Calculated properties

At the DFT-PBE level, HfZr3N4 (P4/mmm) (+2.4% biaxial strain in the (001) plane) (remark: doubtful) shows an energy relative to the unstrained cell of 21.95 meV/atom.
At the DFT-PBE level, AgCuCl$_{2}$ (#156) (+2.4% biaxial strain parallel to (0001), zero out-of-plane strain) shows an energy relative to the unstrained cell of 4.869 meV/atom and a mean in-plane stress, positive in tension of 1.485 GPa.
According to MACE-MPA-0 (machine-learned potential), Fe2RhCo (Cmmm) (+1% biaxial strain in the (100) plane) has an energy relative to the unstrained cell of 1.695 meV/atom and a mean in-plane stress, positive in tension of 2.190 GPa.
According to EAM (force field), TiW (#65) (biaxially strained by +1.6% in the (010) plane) has an energy relative to the unstrained cell of 9.492 meV/atom and a mean in-plane stress, positive in tension of 5.506 GPa.
At the rev-vdW-DF2 level, Sn4AsF4Cl (Cm) (+2% biaxial strain in the (010) plane) shows an energy relative to the unstrained cell of 1.737 meV/atom and a mean in-plane stress, positive in tension of 0.906 GPa.
According to rigid-ion Morse (force field), MgSnSiO5 (Amm2) (+2.4% uniaxial strain along [001]) has an energy relative to the unstrained cell of 3.139 meV/atom and a uniaxial stress, positive in tension of 3.589 GPa.
At the PET-OMat-S (machine-learned potential) level, TiNi$_{15}$Al$_{4}$ (#123) (+1.5% biaxial strain parallel to (110), zero out-of-plane strain) shows an energy relative to the unstrained cell of 6.606 meV/atom and a mean in-plane stress, positive in tension of 6.083 GPa.
At the DFT-PBE level, Pb$_{2}$ZrGeO$_{6}$ (#38) (biaxially strained by -1.2% in the (100) plane) shows an energy relative to the unstrained cell of 1.135 meV/atom and a mean in-plane stress, positive in tension of -1.103 GPa.
At the vdW-DF-C09 level, Mg$_{3}$ZnO$_{4}$ (#12) (biaxially strained by -3.6% in the (001) plane) shows an energy relative to the unstrained cell of 30.91 meV/atom and a mean in-plane stress, positive in tension of -15.29 GPa.
According to DFT-r2SCAN, Al$_{2}$AsN (#8) (biaxially strained by -1% in the (010) plane) has an energy relative to the unstrained cell of 2.053 meV/atom and a mean in-plane stress, positive in tension of -2.060 GPa.
According to MACE-MPA-0 (machine-learned potential), Zn$_{2}$SnSiO$_{6}$ (#146) (+2.4% biaxial strain parallel to (0001), zero out-of-plane strain) has an energy relative to the unstrained cell of 13.94 meV/atom and a mean in-plane stress, positive in tension of 8.308 GPa.
At the PET-OMat-S+D3(BJ) (machine-learned potential) level, FeSi-type CoSi (biaxially strained by +0.8% in the (111) plane) shows an energy relative to the unstrained cell of 1.925 meV/atom and a mean in-plane stress, positive in tension of 3.590 GPa.
According to PET-OMAD-S (machine-learned potential), Mo$_{3}$AlC$_{2}$ MAX phase (+2.4% biaxial strain parallel to (0001), zero out-of-plane strain) has an energy relative to the unstrained cell of 18.41 meV/atom and a mean in-plane stress, positive in tension of 9.532 GPa.
According to DFT-PBEsol, PbSn4S5 (I4/mmm) (+0.75% biaxial strain in the (001) plane) has an energy relative to the unstrained cell of 1.274 meV/atom and a mean in-plane stress, positive in tension of 1.173 GPa.
At the DFT-PBEsol level, a sheet of WMoS4 (+1% uniaxial strain along a shortest lattice vector) shows an energy relative to the unstrained cell of 1.131 meV/atom and a uniaxial stress, positive in tension of 1.352 N/m.
According to PET-OMAD-S (machine-learned potential), In$_{5}$Ga$_{3}$N$_{8}$ (#81) (biaxially strained by +1% in the (001) plane) has an energy relative to the unstrained cell of 1.330 meV/atom and a mean in-plane stress, positive in tension of 1.542 GPa.
According to optB88-vdW, antifluorite Mg$_{2}$Sn (#225) (applied [001]–[110] shear of +3%) (remark: doubtful: differences from other cells or methods may come from unequal k-meshes, smearings or other settings) has an energy relative to the unstrained cell of 2.839 meV/atom.
At the GFN1-xTB (tight binding) level, 3R-MoS$_{2}$ (#160) (biaxially strained by +1.5% in the (0001) plane) (remark: doubtful: it relaxed to a cell whose proportions differ from the given one's by over 8%) shows an energy relative to the unstrained cell of 4.668 meV/atom and a mean in-plane stress, positive in tension of 2.730 GPa.
According to SevenNet-0 (machine-learned potential), Fe$_{2}$Co$_{2}$PtNi (#99) (+3.6% biaxial strain parallel to (001), zero out-of-plane strain) has an energy relative to the unstrained cell of 35.95 meV/atom and a mean in-plane stress, positive in tension of 12.94 GPa.
At the DFT-PBE level, perovskite CsCaF$_{3}$ (applied [110]–[001] shear of +3.38%) shows an energy relative to the unstrained cell of 1.563 meV/atom and a shear stress of 0.773 GPa.
According to DFT-PBE, Cd3Zn3Se2Te4 (P3m1) (+3% uniaxial strain along [1-100], other dimensions held) has an energy relative to the unstrained cell of 5.196 meV/atom and a uniaxial stress, positive in tension of 1.871 GPa.
According to DFT-PBE, a nanosheet of Ge$_{2}$SSe (-2.4% equibiaxial in-plane strain) has an energy relative to the unstrained cell of 8.607 meV/atom and a mean in-plane stress, positive in tension of -1.436 N/m.
According to SevenNet-l3i5 (machine-learned potential), rock salt InAs (#225) (biaxially strained by +1.6% in the (111) plane) has an energy relative to the unstrained cell of 2.544 meV/atom and a mean in-plane stress, positive in tension of 1.043 GPa.
At the DFT-PBE level, tetragonal BaTiO$_{3}$ (#99) (-1.2% [001] uniaxial strain) shows an energy relative to the unstrained cell of 0.439 meV/atom and a uniaxial stress, positive in tension of -0.698 GPa.